According to ωB97X-D3(BJ), the gas-phase insertion Pt(CH3)2(CO)2 + SiF2 → Pt(SiF2CH3)(CH3)(CO)2 has a Pt–C interatomic distance for the bond that reacts in the first reactant of 2.09 Å, a Mayer's bond order for the reacting platinum-carbon bond in the first-listed reactant of 0.88 and a Hirshfeld charge of Pt in the first reactant of 0.27 e.

According to ωB97X-D3(BJ), the transition state of the gas-phase ligand exchange Pt(CH3)2(cod) + BCl3 → Pt(CH3)(cod)Cl + BCl2CH3 (singlet path; cod: 1,5-cyclooctadiene) has a distance between the Pt and C atoms of the bond being broken of 2.46 Å, a Mayer bond order (MBO) of the Pt–C bond being broken of 0.25, a distance between the B and Cl atoms of the bond being broken of 1.89 Å, a Mayer bond order (MBO) of the B–Cl bond being broken of 0.99, an incipient Pt–Cl bond distance of 3.66 Å and a Mayer bond order of the forming Pt-Cl bond of 0.10.

At the ωB97X-D3(BJ) level, the reactant complex of the gas-phase insertion Pt(MeCp)(CH3)3 + GeH2 → Pt(GeH2CH3)(MeCp)(CH3)2 (singlet) shows a Pt–C distance (bond broken in the reaction) of 2.02 Å, a Pt-C MBO (bond broken on reaction) of 1.05, a r_Pt–Ge (bond formed during the reaction) of 2.46 Å, a Mayer bond order of the Pt–Ge bond formed in the reaction of 0.70, a r_Ge–C (bond formed during the reaction) of 3.36 Å and a Mayer bond order of the Ge–C bond formed in the reaction of 0.00.

According to ωB97X-D3(BJ), the transition state of the gas-phase silylation Pt(CH3)2(cod) + SiH2Cl2 → Pt(SiHCl2)(CH3)(cod) + CH4 (singlet path, step 1 of 2; cod: 1,5-cyclooctadiene) has a Pt–C distance (bond broken in the reaction) of 2.08 Å, a Pt-C MBO (bond broken on reaction) of 0.96, a H–Si distance (bond broken in the reaction) of 1.56 Å, a H-Si MBO (bond broken on reaction) of 0.73, a r_Pt–Si (bond formed during the reaction) of 2.61 Å and a Mayer bond order of the Pt–Si bond formed in the reaction of 0.36.

At the ωB97X-D3(BJ) level, the gas-phase protolysis Pt(MeCp)(CH3)3 + CH3CH2OH → Pt(CH3CH2O)(MeCp)(CH3)2 + CH4 shows a Pt–C interatomic distance for the bond that reacts in the first reactant of 2.05 Å, a Mayer's bond order for the reacting platinum-carbon bond in the first-listed reactant of 0.95, a Hirshfeld charge of Pt in the first reactant of 0.49 e, a bond distance d(H–O) (reactant 2, reacting bond) of 0.96 Å and a BO_Mayer(H–O) of the reacting bond in reactant 2 of 0.98.

According to ωB97X-D3(BJ), an intermediate of the gas-phase ligand exchange PtH(CH3)(cod) + AlH3 → PtH2(cod) + AlH2(CH3) (singlet, with both the old and the new bonds; cod: 1,5-cyclooctadiene) has a Pt–C distance (bond broken in the reaction) of 2.34 Å, a Pt-C MBO (bond broken on reaction) of 0.44, an Al–H distance (bond broken in the reaction) of 1.83 Å, an Al-H MBO (bond broken on reaction) of 0.38, a r_Pt–H (bond formed during the reaction) of 1.72 Å and a Mayer bond order of the Pt–H bond formed in the reaction of 0.50.

At the ωB97X-D3(BJ) level, the product complex of the gas-phase protolysis Pt(MeCp)(CH3)3 + CH3CH2OH → Pt(CH3CH2O)(CH3)3 + MeCpH (singlet; MeCpH: 1-methylcyclopentadiene) shows a Pt–C distance (bond broken in the reaction) of 2.45 Å, a Pt-C MBO (bond broken on reaction) of 0.50, a H–O distance (bond broken in the reaction) of 4.55 Å, a H-O MBO (bond broken on reaction) of 0.00, a r_Pt–O (bond formed during the reaction) of 2.01 Å and a Mayer bond order of the Pt–O bond formed in the reaction of 0.63.